crystal; symmetry; system; theory; remark; result
Al6WTi; #123; -; EAM (force field); "doubtful: it relaxed to a cell whose proportions differ from the given one's by over 8%; without LO-TO splitting"; top optical phonon 286 cm-1
MoAl; #156; -; PBE; -; density of states within about 0.2 eV of the Fermi level 0.895 states/eV per atom
NbAlO4; #115; P = 5 GPa; LDA; doubtful; hole mass (harmonic mean over directions) 1.050 m_e
NbTaCs2O6; #25; biaxially strained by -1.2% in the (001) plane; WC; -; "energy relative to the unstrained cell 2.846 meV/atom; mean in-plane stress, positive in tension -2.159 GPa"